Ba-Ca-Mg compound BaCa₂Mg in P4/mmm, In incorporated on the Mg sublattice (In_{Mg}), 1/8 substitution
functional: r2SCAN+D3(BJ)-ATM+SOC
DOS within ~0.4 eV of EF: 1.102 states/eV per atom

Ti2Si2MoC5 in R3m, neutral Ti-on-Si antisite (site 2 of 2), 40-atom cell
functional: WC
DOS within ~0.4 eV of EF: 0.331 states/eV per atom

Ti-Cr-Co compound TiCrCo₂ in P4/mmm, neutral Co on the Cr site (Co_{Cr}), supercell size: 32 atoms
functional: r2SCAN
remark: doubtful
DOS within ~0.4 eV of EF: 0.493 states/eV per atom
degree of spin polarisation around EF: 42.38 %
net spin magnetization integrated over the cell: 33.06 μB
largest local magnetic moment (spin contribution): 2.550 μB

Yb-Pd-In compound Yb₂Pd₂In in P4/mbm, Mg incorporated on the In sublattice (Mg_{In}), 1/6 substitution
functional: r2SCAN-L
remark: doubtful
DOS within ~0.4 eV of EF: 0.363 states/eV per atom

LiBa₂PtO₆ (lithium barium platinum oxide) in Fm3̄m, neutral vacant Ba site (Va_{Ba}), supercell size: 40 atoms
functional: LAK
DOS within ~0.4 eV of EF: 0.754 states/eV per atom

Hf4NiSi in P4/mcc, neutral Hf-on-Ni antisite, 24-atom cell
functional: PBEsol
DOS within ~0.4 eV of EF: 0.915 states/eV per atom

La-Ru-Zn compound La₃Ru₂Zn₉ in C2/m
functional: optB88-vdW
DOS within ~0.4 eV of EF: 0.651 states/eV per atom

SrW₂O₆ (strontium tungsten oxide) in C2/m
functional: PBEsol
DOS within ~0.4 eV of EF: 0.010 states/eV per atom

SrMg2Ag2Sn2 in R-3m, neutral Sr-on-Mg antisite, 28-atom cell
functional: r2SCAN
remark: doubtful: this method may have relaxed the cell to another structure than the given one
DOS within ~0.4 eV of EF: 0.205 states/eV per atom

Mg-Cu compound MgCu₅ in F4̄3m, neutral vacant Cu site (Va_{Cu}) (6-fold site), supercell size: 48 atoms
functional: r2SCAN+D4
DOS within ~0.4 eV of EF: 0.340 states/eV per atom

Mg-Sc-Ru compound Mg₃Sc₂Ru in P4/mmm
functional: HSE12s
DOS within ~0.4 eV of EF: 0.351 states/eV per atom

Ti2Pt2Se5Te3 in P3m1, I substituting for Te (site 2 of 3), 1 in 9
functional: r2SCAN+D3(BJ)
DOS within ~0.4 eV of EF: 0.468 states/eV per atom
degree of spin polarisation around EF: 9.34 %
net spin magnetization integrated over the cell: 0.425 μB
largest local magnetic moment (spin contribution): 0.144 μB

NbV₄B₆ (niobium vanadium boride) in Cmmm
functional: r2SCAN
DOS within ~0.4 eV of EF: 0.337 states/eV per atom

Ca₂Co₂SiN in Immm
functional: PBEsol
DOS within ~0.4 eV of EF: 0.514 states/eV per atom

ZrIr2 in I41/amd
functional: r2SCAN+SOC
DOS within ~0.4 eV of EF: 0.610 states/eV per atom

Rh₂AgSi (rhodium silver silicide) in P4/mmm, Ge incorporated on the Si sublattice (Ge_{Si}), 1/8 substitution
functional: r2SCAN+D3(BJ)
DOS within ~0.4 eV of EF: 0.440 states/eV per atom

Rh3Pt4Pd in C2/m, Ag substituting for Rh (next to 8 Pt and 4 Rh), 1 in 12
functional: r2SCAN+D3(BJ)
DOS within ~0.4 eV of EF: 1.455 states/eV per atom

ordered Zr₀.₅Ti₁.₅Mn in P4/mmm, Co incorporated on the Mn sublattice (Co_{Mn}), 25% Co substitution
functional: MVS
DOS within ~0.4 eV of EF: 0.966 states/eV per atom

Pd₅Ag₂Te (palladium silver telluride) in I4mm, neutral vacant Te site (Va_{Te}), supercell size: 32 atoms
functional: BEEF-vdW
DOS within ~0.4 eV of EF: 0.544 states/eV per atom

Sr-In compound Sr₂In₃ in C2/m, Ag incorporated on the In sublattice (Ag_{In}) (9-fold site), 1/18 substitution
functional: PBEsol
DOS within ~0.4 eV of EF: 0.742 states/eV per atom

Y-Ag-Ga compound Y₂AgGa₉ in P4/mmm, neutral vacant Y site (Va_{Y}), supercell size: 24 atoms
functional: LDA
DOS within ~0.4 eV of EF: 0.382 states/eV per atom

Au5Sn in R32
functional: HSE06
DOS within ~0.4 eV of EF: 0.240 states/eV per atom

Y-Ni-Al compound Y₃Ni₆Al₂ in Im3̄m, Zn incorporated on the Al sublattice (Zn_{Al}), 1/8 substitution
functional: HSEsol
DOS within ~0.4 eV of EF: 0.404 states/eV per atom

Ti-Ta-W compound TiTa₂W₃ in P4/mmm, Mo incorporated on the Ta sublattice (Mo_{Ta}), 1/8 substitution
functional: MS-PBEl
DOS within ~0.4 eV of EF: 0.980 states/eV per atom

Mn-Fe-Pd-Ni compound MnFePd₂Ni₄ in Pmm2, Cd incorporated on the Pd sublattice (Cd_{Pd}) (next to 2 Fe, 2 Mn, 6 Ni and 2 Pd), 1/8 substitution
functional: r2SCAN
DOS within ~0.4 eV of EF: 0.537 states/eV per atom
degree of spin polarisation around EF: -47.66 %
net spin magnetization integrated over the cell: 41.49 μB
largest local magnetic moment (spin contribution): 3.805 μB

HfTi₂N₃ (hafnium titanium nitride) in P1̄, neutral vacant N site (Va_{N}) (site 2 of 4), supercell size: 24 atoms
functional: PBEsol
DOS within ~0.4 eV of EF: 0.387 states/eV per atom

Mn-Au-Ag compound MnAu₂Ag in I4̄m2, Pd incorporated on the Ag sublattice (Pd_{Ag}), 1/9 substitution
functional: LDA
DOS within ~0.4 eV of EF: 0.431 states/eV per atom
degree of spin polarisation around EF: -32.85 %
net spin magnetization integrated over the cell: 38.21 μB
largest local magnetic moment (spin contribution): 4.121 μB

Ca-Pt-Au compound Ca₈Pt₅Au in I4̄, Cd incorporated on the Ca sublattice (Cd_{Ca}) (3-fold site), 1/16 substitution
functional: HSE06
DOS within ~0.4 eV of EF: 0.339 states/eV per atom

B2 VRu in Pm3̄m, Ti incorporated on the vanadium sublattice (Ti_{V}), 1/16 substitution
functional: r2SCAN+rVV10
DOS within ~0.4 eV of EF: 1.506 states/eV per atom

C54 TiSi2, potassium on the titanium site, 25% K substitution
functional: WC
DOS within ~0.4 eV of EF: 0.486 states/eV per atom

In₂GaTe₂Se in C2, I incorporated on the Se sublattice (I_{Se}), 1/5 substitution
functional: r2SCAN
DOS within ~0.4 eV of EF: 0.358 states/eV per atom

V4Ni5 in I4/mmm, Cu substituting for Ni (next to 8 Ni and 4 V), 1 in 15
functional: PBEsol
DOS within ~0.4 eV of EF: 1.147 states/eV per atom